Relaxed structures from a DFT study of these cases:
- an N vacancy with added 2 F near the interface of Si3N4 on the polar faces of Al0.25Ga0.75N
- an N vacancy near the interface of Si3N4 on the polar faces of Al0.25Ga0.75N

They can include metastable forms and reference structures, such as a clean host or a free molecule. Learned potentials proposed many of the starting structures, and made any amorphous part.

A periodic cell (Al20F2Ga55H21N145Si50, charge -1), relaxed in HSE06:
293
Lattice="11.4786 0 0 -0.4415 11.4701 0 -0.3003 -0.2072 23.7841" pbc="T T T"
H 7.313 10.319 0.016
N 10.198 1.203 0.476
N 0.034 6.637 0.537
N 9.171 4.414 0.669
N 6.994 1.979 0.792
N 3.831 2.722 0.826
N 0.748 3.526 0.836
N 6.09 5.032 0.755
N 2.124 8.905 0.845
N 10.564 9.685 0.828
N 4.311 11.079 0.772
N 8.305 7.379 0.913
N 5.245 8.048 0.905
N 1.637 0.417 0.96
N 3.098 5.814 0.957
N 7.477 10.423 1.005
Ga 8.746 2.499 1.231
Ga 10.138 7.862 1.333
Al 9.254 10.971 1.324
Ga 6.544 0.274 1.42
Ga 3.367 0.897 1.424
Al 0.406 1.682 1.352
Ga 5.689 3.193 1.38
Ga 2.578 4.1 1.447
Ga 10.95 4.879 1.386
Ga 7.833 5.579 1.432
Al 4.763 6.275 1.442
Ga 1.784 7.056 1.37
Al 0.838 10.19 1.426
Ga 6.988 8.636 1.54
Ga 3.903 9.333 1.493
N 8.795 2.509 3.237
N 9.23 10.93 3.242
N 0.359 1.758 3.267
N 5.665 3.317 3.337
N 10.967 4.853 3.298
N 10.099 7.843 3.291
N 0.858 10.073 3.334
N 6.535 0.199 3.369
N 3.498 0.953 3.371
N 2.578 4.059 3.393
N 7.826 5.546 3.354
N 4.827 6.336 3.361
N 1.73 7.116 3.366
N 6.951 8.613 3.446
N 3.902 9.319 3.419
Ga 1.689 0.447 3.906
Ga 10.1 1.238 3.935
Ga 7.002 2.011 3.916
Ga 9.206 4.28 3.928
Al 3.043 5.835 3.908
Ga 10.545 9.639 3.947
Ga 3.907 2.755 3.969
Ga 0.805 3.525 3.952
Al 6.083 5.054 3.953
Ga -0.038 6.615 3.992
Ga 8.329 7.341 3.976
Al 5.225 8.079 4.019
Al 2.143 8.854 3.996
Ga 7.456 10.425 3.983
Ga 4.35 11.143 4.028
N 6.088 5.034 5.828
N 3.001 5.852 5.833
N 1.697 0.457 5.877
N 10.102 1.215 5.883
N 6.994 1.95 5.887
N 3.897 2.747 5.904
N 0.781 3.548 5.904
N 9.263 4.281 5.866
N -0.038 6.569 5.94
N 8.33 7.342 5.906
N 5.211 8.13 5.901
N 2.175 8.851 5.894
N 10.53 9.63 5.903
N 7.428 10.435 5.939
N 4.376 11.127 5.975
Al 6.556 0.205 6.531
Ga 3.459 0.964 6.543
Ga 0.387 1.738 6.538
Ga 8.769 2.488 6.502
Ga 5.67 3.251 6.514
Ga 2.581 4.057 6.497
Al 10.982 4.808 6.498
Ga 7.868 5.527 6.453
Ga 4.777 6.321 6.51
Al 1.721 7.095 6.486
Al 3.908 9.363 6.521
Ga 0.835 10.141 6.539
Ga 10.081 7.853 6.581
Ga 6.998 8.617 6.557
Ga 9.215 10.913 6.558
N 7.801 5.439 8.342
N 6.547 0.209 8.431
N 8.773 2.469 8.441
N 2.632 4.025 8.448
N 10.99 4.812 8.384
N 1.725 7.1 8.375
N 3.942 9.332 8.411
N 3.435 1.005 8.496
N 0.426 1.715 8.5
N 5.623 3.26 8.465
N 4.832 6.324 8.47
N 10.039 7.87 8.534
N 6.985 8.586 8.516
N 0.852 10.19 8.502
N 9.221 10.916 8.511
Ga 9.209 4.281 8.995
Al 6.093 5.006 9.026
Ga -0.047 6.616 9.024
Al 5.241 8.093 9.043
Al 1.729 0.47 9.128
Ga 10.114 1.238 9.125
Ga 6.988 2.001 9.08
Al 3.897 2.763 9.087
Ga 0.853 3.552 9.068
Ga 3.029 5.824 9.091
Ga 2.167 8.862 9.093
Ga 7.437 10.403 9.104
Ga 4.319 11.143 9.057
Ga 8.249 7.176 9.205
Ga 10.558 9.67 9.176
N 9.235 4.299 10.914
N 6.098 4.99 10.914
N 5.212 8.129 10.939
N 1.736 0.529 11.029
N 3.903 2.796 10.987
N 0.844 3.596 11.011
N 2.995 5.871 11.041
N 0.026 6.689 10.956
N 4.268 11.084 10.999
N 10.125 1.342 11.083
N 7.043 2.037 11.05
N 2.201 8.83 11.056
N 10.674 9.855 11.149
N 7.408 10.552 11.067
F 8.63 8.366 11.195
Ga 7.894 5.727 11.338
Ga 10.978 4.901 11.499
Ga 6.445 0.272 11.606
Al 0.433 1.819 11.602
Al 8.801 2.607 11.576
Ga 5.665 3.267 11.631
Ga 4.82 6.278 11.564
Al 3.912 9.311 11.621
Ga 3.49 1.022 11.683
Al 1.729 7.1 11.702
Ga 10.437 8.075 11.738
Ga 6.83 8.839 11.679
Ga 2.595 4.081 11.776
Ga 1.017 10.219 11.793
Ga 9.182 11.074 11.76
H 0.737 2.104 13.106
F 0.053 -0.066 13.256
H 3.748 1.164 13.289
N 8.129 5.86 13.324
N 6.035 0.03 13.425
N 8.91 2.983 13.382
N 10.815 5.238 13.427
N 4.993 6.111 13.468
N 10.039 7.877 13.542
N 6.949 8.296 13.462
N 1.399 7.243 13.568
N 4.042 8.734 13.577
N 5.52 3.151 13.711
N 2.908 4.284 13.666
N 8.938 0.052 13.833
N 1.569 9.925 13.783
H -0.023 4.562 13.877
Si 9.14 4.629 13.854
H 6.487 3.379 13.959
Si 8.409 7.452 13.97
H 4.286 9.663 13.959
Si -0.186 6.856 14.149
Si 5.451 7.621 14.063
Si 4.51 4.651 14.21
H 0.401 2.743 14.306
Si 2.35 8.474 14.364
H 9.207 11.018 14.397
Si 5.479 1.349 14.451
Si 6.887 11.244 14.507
Si 8.757 1.778 14.584
Si 0.503 10.918 14.579
N 0.491 3.464 15.035
N 7.165 1.434 15.147
Si 2.14 3.877 15.141
N 1.365 0.899 15.357
N 9.165 4.41 15.535
N 10.63 10.64 15.617
N 3.301 2.657 15.706
N 8.462 7.875 15.694
N 4.589 0.426 15.783
N 10.01 1.887 15.793
N 5.66 7.663 15.767
N 6.555 10.191 15.783
N 4.657 4.779 15.939
N -0.377 6.805 15.882
Si 10.547 3.514 16.015
N 2.764 8.147 16.047
H 9.008 5.202 16.142
Si -0.209 0.832 16.216
Si 2.886 1.071 16.175
N 1.938 5.254 16.265
Si 7.022 8.602 16.282
Si 9.828 7.65 16.745
Si 4.459 3.279 16.827
Si 4.336 7.947 16.764
Si 5.242 10.864 16.788
H 6.363 2.037 16.906
Si 0.485 5.755 17.02
N 1.476 10.357 17.027
Si 3.434 5.377 17.06
Si -0.169 10.255 17.176
N 11.004 4.241 17.47
Si 2.54 9.259 17.528
N 4.296 9.557 17.457
N 5.645 2.334 17.573
H 6.807 6.088 17.689
N 2.526 1.393 17.814
N 10.427 8.952 17.777
N -0.19 0.363 17.892
N 9.4 6.495 17.936
N 4.044 6.692 17.945
N 6.848 0.127 18.032
N 7.106 8.776 18
N 3.475 3.997 18.063
H 2.103 0.606 18.277
N 0.616 6.734 18.462
H 8.703 2.164 18.588
Si 7.935 6.032 18.634
Si 7.374 10.367 18.727
Si 2.635 2.75 18.812
Si 10.038 3.905 18.918
Si 5.905 1.282 18.997
N 9.611 2.229 19.035
N 8.337 4.46 19.178
Si 10.567 6.536 19.223
Si 10.34 0.7 19.295
N 2.154 8.813 19.255
N 8.975 10.669 19.365
Si 10.14 9.317 19.459
Si 6.498 8.137 19.559
Si 4.262 6.289 19.668
N 4.973 -0.044 19.816
N 1.261 3.042 19.841
Si 1.611 7.259 19.812
N 10.907 4.997 19.943
N 3.766 2.32 20.013
N 5.413 4.921 20.026
N 2.562 5.851 20.149
N 7.499 6.878 20.097
N 4.896 7.929 20.121
N 6.379 2.506 20.204
N 9.9 7.801 20.163
N 6.631 9.764 20.163
Si 7.086 4.081 20.273
N 2.138 0.319 20.387
N -0.015 9.896 20.445
Si 1.726 10.059 20.439
Si 1.103 4.668 20.475
Si 4.879 3.381 20.602
Si 3.766 0.751 20.663
Si 4.782 9.75 20.651
Si 1.12 1.601 20.913
N 10.982 0.934 21.017
H -0.379 10.702 20.964
Si 8.694 7.396 21.308
N 0.69 7.364 21.42
H 0.149 8.227 21.356
N 3.15 9.898 21.539
Si 7.263 10.1 21.758
N 8.37 0.286 22.02
N 7.344 4.332 22.019
N 0.758 4.835 22.191
N 9.535 6.045 22.215
N 8.195 8.752 22.179
H 7.564 0.83 22.341
N 4.075 0.952 22.341
N 4.509 3.655 22.266
N 5.54 10.161 22.254
Si 9.808 1.259 22.376
N 1.663 2.303 22.401
N 10.102 3.039 22.386
H 5.467 6.151 22.391
Si -0.18 6.246 22.496
Si 8.952 4.415 22.677
Si 5.763 4.758 22.781
Si 4.061 10.837 22.804
Si 3.42 2.423 22.887
Si 0.361 3.352 22.896
H 1.892 8.69 23.609
H 10.214 9.463 23.59
H 7.955 7.339 23.688
H 4.976 7.899 23.671

A periodic cell (Al20F2Ga55H21N145Si50, charge -1), relaxed in HSE06:
293
Lattice="11.4786 0 0 -0.4415 11.4701 0 -0.3003 -0.2072 23.7841" pbc="T T T"
H 7.338 10.298 0.016
N 10.199 1.201 0.469
N 0.037 6.637 0.53
N 9.17 4.412 0.671
N 6.992 1.975 0.783
N 3.828 2.717 0.824
N 0.75 3.527 0.829
N 6.088 5.029 0.76
N 2.125 8.902 0.847
N 10.566 9.682 0.829
N 4.305 11.076 0.764
N 1.637 0.414 0.95
N 3.1 5.812 0.946
N 8.306 7.376 0.917
N 5.247 8.045 0.909
N 7.48 10.418 1.006
Ga 8.742 2.496 1.237
Ga 10.14 7.861 1.339
Al 9.258 10.968 1.33
Ga 6.544 0.268 1.416
Ga 3.364 0.893 1.43
Al 0.409 1.68 1.35
Ga 5.689 3.187 1.385
Ga 10.951 4.877 1.388
Ga 7.833 5.577 1.439
Al 4.762 6.273 1.449
Ga 1.787 7.053 1.375
Al 0.84 10.189 1.429
Ga 2.58 4.101 1.451
Ga 6.99 8.632 1.549
Ga 3.904 9.33 1.498
N 8.797 2.505 3.236
N 9.234 10.928 3.243
N 0.364 1.755 3.263
N 5.667 3.313 3.338
N 10.97 4.851 3.297
N 10.103 7.84 3.293
N 0.863 10.071 3.334
N 6.538 0.195 3.364
N 3.5 0.949 3.373
N 2.581 4.057 3.393
N 7.827 5.543 3.358
N 4.826 6.333 3.365
N 1.734 7.112 3.367
N 3.905 9.317 3.421
N 6.954 8.61 3.452
Ga 1.693 0.444 3.916
Ga 10.105 1.236 3.939
Ga 7.004 2.006 3.923
Ga 9.21 4.277 3.932
Al 3.043 5.832 3.923
Ga 3.907 2.753 3.977
Ga 0.809 3.521 3.957
Al 6.084 5.05 3.958
Ga -0.034 6.611 4.001
Ga 8.334 7.339 3.984
Al 5.227 8.077 4.027
Al 2.146 8.851 4.003
Ga 10.55 9.637 3.955
Ga 7.461 10.424 3.99
Ga 4.354 11.14 4.036
N 6.091 5.031 5.83
N 3.002 5.847 5.843
N 1.704 0.452 5.879
N 10.109 1.213 5.882
N 6.998 1.946 5.888
N 3.899 2.745 5.909
N 0.785 3.543 5.903
N 9.269 4.279 5.866
N -0.032 6.566 5.947
N 8.336 7.342 5.91
N 5.215 8.128 5.907
N 2.18 8.847 5.899
N 10.537 9.627 5.906
N 7.437 10.435 5.941
N 4.383 11.123 5.981
Al 6.564 0.201 6.54
Ga 0.396 1.734 6.547
Ga 8.776 2.484 6.506
Ga 5.673 3.247 6.521
Ga 2.579 4.05 6.515
Al 10.989 4.8 6.508
Ga 7.873 5.525 6.455
Ga 4.78 6.318 6.518
Al 1.726 7.094 6.5
Al 3.911 9.36 6.534
Ga 3.465 0.961 6.555
Ga 10.087 7.853 6.592
Ga 7.005 8.618 6.566
Ga 0.841 10.137 6.551
Ga 9.225 10.912 6.568
N 7.805 5.439 8.34
N 6.561 0.205 8.438
N 8.781 2.467 8.438
N 10.998 4.8 8.39
N 1.731 7.1 8.388
N 3.944 9.33 8.424
N 3.446 1.001 8.505
N 0.443 1.702 8.496
N 5.626 3.258 8.469
N 2.628 4.013 8.464
N 4.835 6.322 8.474
N 10.047 7.871 8.543
N 6.994 8.591 8.521
N 0.861 10.185 8.508
N 9.24 10.918 8.516
Ga 9.213 4.28 8.993
Al 6.098 5.005 9.024
Ga -0.043 6.606 9.027
Al 5.25 8.092 9.046
Al 1.74 0.461 9.149
Ga 10.136 1.245 9.142
Ga 6.999 2 9.083
Al 3.901 2.76 9.099
Ga 0.848 3.522 9.113
Ga 3.03 5.814 9.099
Ga 2.167 8.863 9.121
Ga 7.464 10.408 9.121
Ga 4.332 11.141 9.066
Ga 8.254 7.177 9.206
Ga 10.572 9.675 9.198
N 9.228 4.309 10.912
N 6.103 4.992 10.909
N 5.229 8.129 10.94
N 1.789 0.489 11.04
N 3.913 2.792 11.004
N 2.999 5.85 11.044
N 0.027 6.675 10.957
N 4.297 11.081 11.01
N 10.144 1.374 11.068
N 7.051 2.041 11.052
N 0.82 3.547 11.051
N 2.2 8.83 11.091
N 7.457 10.559 11.079
F 8.649 8.356 11.189
N 10.697 9.851 11.178
Ga 7.895 5.73 11.331
Ga 10.982 4.879 11.488
Ga 6.483 0.265 11.599
Al 8.82 2.607 11.557
Ga 5.678 3.274 11.629
Ga 4.821 6.275 11.554
Al 3.923 9.306 11.609
Ga 3.516 1.021 11.68
Al 1.733 7.081 11.684
Ga 10.449 8.07 11.736
Ga 6.854 8.854 11.673
Al 0.482 1.691 11.8
Ga 2.568 4.043 11.799
Ga 9.262 11.12 11.818
Ga 1.006 10.239 11.883
F -0.029 0.325 13.01
H 1.36 2.224 13.056
H 3.914 1.21 13.323
N 8.133 5.851 13.326
N 6.067 0.006 13.416
N 8.944 2.974 13.368
N 10.82 5.222 13.427
N 5.032 6.123 13.457
N 10.047 7.859 13.541
N 6.973 8.307 13.46
N 1.404 7.19 13.556
N 4.063 8.714 13.567
N 5.548 3.181 13.712
N 2.935 4.348 13.673
N 8.958 0.052 13.845
Si 9.147 4.618 13.843
N 1.596 9.874 13.831
H -0.015 4.541 13.852
H 6.515 3.407 13.96
Si 8.417 7.443 13.959
Si 5.481 7.628 14.049
H 4.279 9.646 13.954
Si -0.187 6.835 14.14
Si 4.54 4.681 14.209
H 0.499 2.701 14.303
Si 2.387 8.39 14.323
Si 5.48 1.353 14.381
H 9.267 11.043 14.383
Si 6.908 11.249 14.507
Si 8.775 1.769 14.565
N 0.53 3.422 15.033
N 7.176 1.443 15.125
Si 2.157 3.927 15.123
Si 0.845 10.647 15.088
N 1.472 0.84 15.404
N 9.177 4.39 15.526
N 10.631 10.67 15.556
N 3.346 2.75 15.699
N 8.455 7.865 15.69
N 4.605 0.466 15.765
N 10.042 1.878 15.774
N 5.677 7.672 15.76
N 6.556 10.203 15.788
N 4.687 4.846 15.948
N -0.389 6.794 15.881
Si 10.566 3.501 15.997
N 2.798 8.067 16.013
Si -0.153 0.837 16.137
Si 2.981 1.193 16.148
H 9.009 5.174 16.139
N 1.931 5.265 16.274
Si 7.026 8.613 16.274
Si 9.793 7.602 16.739
N 1.264 10.05 16.739
Si 4.513 3.35 16.829
Si 4.361 7.949 16.756
Si 5.234 10.885 16.769
H 6.364 2.039 16.887
Si 0.472 5.753 17.017
Si 3.431 5.405 17.059
Si -0.379 10.226 17.157
Si 2.487 9.187 17.433
N 4.225 9.591 17.393
N 11.01 4.235 17.456
N 5.664 2.358 17.565
H 6.787 6.073 17.692
N 2.569 1.374 17.799
N 10.292 8.93 17.79
N -0.172 0.342 17.869
N 9.379 6.46 17.939
N 6.829 0.136 18.026
N 4.045 6.715 17.953
N 7.076 8.784 17.996
N 3.489 4.015 18.061
H 1.973 0.657 18.181
N 0.584 6.752 18.448
H 8.729 2.152 18.509
Si 7.911 6.015 18.641
Si 7.352 10.376 18.721
Si 2.657 2.748 18.797
Si 10.033 3.904 18.9
Si 5.895 1.296 18.996
N 9.617 2.224 18.995
N 8.331 4.45 19.189
Si 10.545 6.528 19.224
N 2.088 8.86 19.177
Si 10.341 0.702 19.281
N 8.957 10.685 19.358
Si 10.092 9.311 19.485
Si 6.486 8.142 19.558
Si 4.256 6.297 19.67
N 4.966 -0.041 19.805
N 1.275 3.047 19.818
Si 1.585 7.28 19.784
N 10.905 4.99 19.929
N 3.78 2.319 19.998
N 5.406 4.925 20.032
N 2.546 5.877 20.124
N 7.48 6.878 20.096
N 4.881 7.943 20.115
N 6.374 2.505 20.211
N 9.88 7.789 20.172
N 6.622 9.77 20.16
Si 7.085 4.074 20.287
N 2.123 0.331 20.359
N -0.042 9.902 20.438
Si 1.703 10.076 20.416
Si 1.101 4.673 20.461
Si 4.876 3.385 20.609
Si 4.769 9.759 20.64
Si 3.756 0.748 20.65
Si 1.114 1.614 20.899
N 10.975 0.946 20.999
H -0.398 10.715 20.953
Si 8.673 7.387 21.316
H 0.134 8.234 21.349
N 0.681 7.376 21.401
N 3.128 9.901 21.509
Si 7.244 10.105 21.758
N 8.361 0.286 22.021
N 7.338 4.332 22.027
N 0.755 4.839 22.176
N 9.53 6.041 22.212
N 8.178 8.754 22.171
N 5.518 10.162 22.243
N 4.054 0.947 22.329
N 4.501 3.652 22.268
H 7.561 0.829 22.361
Si 9.802 1.26 22.377
N 1.657 2.309 22.387
N 10.098 3.041 22.381
H 5.456 6.147 22.395
Si -0.181 6.25 22.491
Si 8.948 4.413 22.684
Si 5.756 4.756 22.79
Si 4.041 10.835 22.799
Si 3.412 2.42 22.888
Si 0.358 3.357 22.891
H 1.892 8.686 23.611
H 10.221 9.462 23.591
H 7.953 7.333 23.693
H 4.98 7.894 23.675
